DFT results

With r²SCAN, we obtain for S substituting for Al at the coincidence interface of RuAl(110) with Si-terminated 3C-SiC(111) (one solute atom per 1.64 nm², matched at 13:20 surface cells, rotated by 16.1°, SiC strained by 0.8% and -1.3%) (remark: not checked against measurements; an idealized interface, with no sites tried inside the SiC; the host has moments that may be an artifact; includes a transfer of charge that parted faces wouldn't have) an impurity segregation energy to the cleaved SiC face from substitutional solution in bulk RuAl (negative favours segregation) of -0.72 eV.

With r²SCAN, we obtain for sulfur on Al sites in the RuAl(110) / N-terminated TiN(111) coincidence interface (one solute atom per 1.64 nm², with TiN strained 1.7% and -1.2% to fit a 13:21 surface-cell match at 11.3° rotation) (remark: not checked against measurements; an idealized interface, with no sites tried inside the TiN; the host has moments that may be an artifact) a surface segregation energy of a substitutional solute from bulk RuAl onto the RuAl fracture surface (< 0 when bound) of -1.39 eV.